Computed values

Calculations on tetragonal Zr$_{2}$SnGeO$_{8}$ [I-42m] with PBEsol (remark: doubtful: it includes the strain energy of another functional's geometry) yield a Zr$_{3}$GeO$_{8}$–Sn$_{3}$GeO$_{8}$ mixing energy (I-42m endmembers as reference) of 19.26 meV atom⁻¹.

With PBEsol, we obtain for orthorhombic HfGeO$_{4}$(100) [Cmmm] (9.7 Å slab) an electron affinity χ of 6.93 eV.